DFT results

molecule of O2 occupying an interstice in an amorphous oxide of In and Zn in the atomic ratio 2:1, at a site beside a void where it rests at charge 0 as a triplet O2 molecule, with O bonded to no metal, and O bonded to Zn at 2.27 Å, Zn at 2.45 Å; HSE06 (relaxed in HSE06) (remark: a learned potential made the glass; not checked against measurements, and a related check on crystals missed; one site in one model); effective U parameter (correlation energy): 0.03 eV
silicon oxycarbide (amorphous, 9 at% C, 0 at% H, model formula Si42C10O64), one H2 molecule, at one cell's bottleneck, in a ring of 10 Si, 1 C and 9 O atoms, centred 2.33 Å from the nearest atom of the undisturbed glass, closest contact H to O 2.20 Å; r2SCAN on r2SCAN+rVV10 geometries (remark: not checked against measurements; the glass is a bond-switching model); E_TS − E_gas for permeation (TS: highest point of the easiest path through the glass, gas: free-gas reference state): 0.22 eV; diffusion barrier (highest point on the lowest-barrier path through the glass, relative to the lowest-energy site): 0.26 eV
the reaction SiH2CH3* → SiHCH3* + H* on Co/Si-terminated CoSi2(110); harmonic transition-state theory on RPBE//rev-vdW-DF2; log₁₀ of the forward rate constant k_f (s⁻¹) at 200 °C: 11.8; log₁₀ of the forward rate constant k_f (s⁻¹) at 300 °C: 12.1; log₁₀ of the forward rate constant k_f (s⁻¹) at 400 °C: 12.3; log10(k_rev/s⁻¹) at 300 °C, per site at unit coverages: 12.0
molybdenum (No. 229), Mo-site W at the energy barrier top for 1/2[11-1] shear on (112); DFT-r2SCAN (remark: not checked against measurements); E_seg at the site nearest the fault plane, negative for binding: 0.094 eV; ΔE_seg (most favorable site near the fault, negative = segregation favored): 0.023 eV